Simulation summary

r²SCAN gives W migration along the hcp Ru (101̄2)[12̄10] symmetric tilt GB (remark: this method missed its lab check) an activation energy including any defect formation (along [1-210]) of 3.87 eV, an activation energy including any defect formation (along [10-1-1]) of 4.18 eV, an activation energy in the easiest direction minus the bulk's of -1.39 eV and an activation energy in the easiest direction minus the bulk's, plus the segregation energy of -1.59 eV. r²SCAN predicts that diffusion of nitrogen along the Σ3 (111)[11̄0] symmetrical tilt grain boundary in body-centered cubic molybdenum (remark: this method missed its lab check) has an activation energy including any defect formation (along [1-10]) of 1.89 eV, an activation energy including any defect formation (along [11-2]) of 1.93 eV, an activation energy in the easiest direction minus the bulk's of 1.10 eV and an activation energy in the easiest direction minus the bulk's, plus the segregation energy of -1.35 eV. r²SCAN predicts that Pd diffusion in the fcc Rh matrix, away from grain boundaries (remark: this method missed its lab check) has an activation energy including any defect formation of 3.57 eV. RPBE gives aluminum diffusing along a symmetric Σ3 (112)[11̄0] tilt boundary in FCC copper (remark: the same calculation in r2SCAN missed its lab check) an activation energy including any defect formation (along [1-10]) of 1.08 eV, an activation energy including any defect formation (along [11-1]) of 1.30 eV, an activation energy in the easiest direction minus the bulk's of -0.55 eV and an activation energy in the easiest direction minus the bulk's, plus the segregation energy of -0.60 eV. GGA-PBEsol predicts that In diffusion in the fcc Ir matrix, away from grain boundaries (remark: the same calculation in r2SCAN missed its lab check) has an activation energy including any defect formation of 4.28 eV.